DFT results

formula & symmetry & functional & remark & formation energy from the elements [eV/atom] \\
\hline
Mg2Au2Ag3 & C2/m & AM05 & doubtful: it includes the strain energy of another functional's geometry & -0.28 \\
Sc3SiC & Pm-3m & HSE06 & - & -0.80 \\